Calculated properties

EAM (force field) run on TiAg3 (P6_3/mmc) finished: shear modulus (Hill average) = 32.19 GPa, Young's modulus (Hill average) = 87.97 GPa, elastic constant C11 = 155.6 GPa, elastic constant C12 = 96.81 GPa, elastic constant C13 = 72.68 GPa, elastic constant C33 = 192.9 GPa
hybrid DFT (HSE06) run on SrPd2Pt2Ag (Imm2) finished: calculated band gap = 0.00 eV
SevenNet-0 (machine-learned potential) run on MgTi2W (P4/mmm) (remark: doubtful: it relaxed to a cell whose proportions differ from the given one's by over 8%) finished: formation energy = -0.10 eV/atom
DFT (r2SCAN) run on Mg2CdZnS4 (Cm) finished: electron effective mass = 0.24 m_e
PET-OMat-S (machine-learned potential) run on In2Ga5P3Bi4 (R3m) finished: shear modulus (Hill average) = 22.82 GPa, Young's modulus (Hill average) = 58.11 GPa, elastic constant C11 = 75.44 GPa, elastic constant C12 = 27.59 GPa, elastic constant C13 = 23.55 GPa, elastic constant C33 = 83.93 GPa
DFT (r2SCAN) run on HfAgGa (P-6m2) finished: density = 11.06 g/cm³, mean distance to the nearest neighbour = 2.722 Å, lattice constant a = 4.468 Å, lattice constant c = 3.092 Å, mean distance from the Ga site to its 3 nearest neighbours = 2.580 Å
vdW-DF-cx run on SnPb5SiC (I-4) finished: formation energy = 0.70 eV/atom
PET-OMat-S+D3(BJ) (machine-learned potential) run on Ga2SSeTe (Cm) (remark: without LO-TO splitting) finished: highest zone-center phonon = 316 cm-1
B3PW91 run on AgInC4N4 (P-43m), at 1.5 GPa finished: calculated smallest direct gap = 6.050 eV
DFT (PBEsol) run on Ca3Hf2PbO9 (P-3m1) finished: electron effective mass = 0.44 m_e
r2SCAN+rVV10 run on Cu2GaPSe4 (I-42m) finished: calculated band gap = 0.00 eV
hybrid DFT (HSE06) run on LiCu2VSe3S (Cm) finished: calculated band gap = 1.71 eV
rMS-RPBEl run on CdRhNiHg (F-43m) finished: volume = 15.9 Å³/atom
r2SCAN+SOC run on La2Cu2GeSi (P4mm) finished: density of states within about 0.2 eV of the Fermi level = 0.450 states/eV per atom
DFT (PBEsol) run on MgZnTl2F6 (Fm-3m) finished: static dielectric constant = 18.4
DFT-LDA run on Ba2SH2 (P-3m1), at 1.5 GPa finished: volume = 23.4 Å³/atom
WC run on LiLa2AgO2Se2 (P-4m2) finished: hole mass (harmonic mean over directions) = 0.513 m_e
DFT (PBEsol) run on Ca2Y2AgAuTe6 (Amm2) finished: longitudinal speed of sound in a polycrystal = 3.036 km/s, transverse speed of sound in a polycrystal = 1.370 km/s, elastic Debye temperature = 151.3 K
DFT (PBEsol) run on CoNi3Ga4Ge4 (I-42m), -1.2% uniaxial strain along [110] finished: density of states within about 0.4 eV of the Fermi level = 0.488 states/eV per atom, energy relative to the unstrained cell = 1.022 meV/atom, uniaxial stress, positive in tension = -1.876 GPa
DFT (PBEsol) run on magnesium boron nitride (P4/mmm) finished: transverse speed of sound in a polycrystal = 4.292 km/s, elastic Debye temperature = 649.9 K
BEEF-vdW run on La2Ru3Co (R-3m) finished: magnetic moment = 0.13 μB/atom
MACE-MPA-0 (machine-learned potential) run on strontium orthostannate (Cmce), at 2.5 GPa (remark: without LO-TO splitting) finished: highest zone-center phonon = 736 cm-1
DD-r2SCANH run on BeZnO2 (I-42d) finished: calculated smallest direct gap = 5.780 eV
MACE-MPA-0 (machine-learned potential) run on Mg3Zn2Se5 (I-4m2), +2% uniaxial strain along [110] finished: energy relative to the unstrained cell = 1.087 meV/atom, uniaxial stress, positive in tension = 0.704 GPa
DFT (PBEsol) run on AgGeP (R3m) finished: volume = 18.5 Å³/atom
HISS run on Mg6GaSn (Amm2) (remark: doubtful: the k-mesh, or the interpolation on it, may be too coarse) finished: density of states within about 0.2 eV of the Fermi level = 0.362 states/eV per atom
hybrid DFT (HSE06) run on VW2CN2 (C2), at 5 GPa finished: volume = 9.5 Å³/atom
DFT (r2SCAN) run on Ge5S2SeTe2 (C2/m) finished: density = 5.508 g/cm³, mean distance to the nearest neighbour = 2.748 Å, lattice constant a = 13.33 Å, lattice constant b = 4.019 Å, lattice constant c = 9.817 Å, β of the conventional cell = 119.2 °
PET-OMAD-S (machine-learned potential) run on LiVTe2 (P6_3/mmc), +2% biaxial strain in the (0001) plane, other dimensions held finished: lowest optical phonon at the zone centre (negative if imaginary) = 33.98 cm⁻¹
HSE06+D3(BJ) run on C2Cl4S2 (P2_1/c), at 6 GPa finished: volume = 17.0 Å³/atom
hybrid DFT (HSE06) run on MgZnTe2 (P-4m2) finished: volume = 31.3 Å³/atom
SevenNet-0 (machine-learned potential) run on aluminum niobate (P2_1/c) finished: shear modulus (Hill average) = 95.54 GPa, Young's modulus (Hill average) = 248.2 GPa, Poisson's ratio (Hill average) = 0.299, longitudinal speed of sound in a polycrystal = 8.384 km/s, transverse speed of sound in a polycrystal = 4.491 km/s, elastic Debye temperature = 676.7 K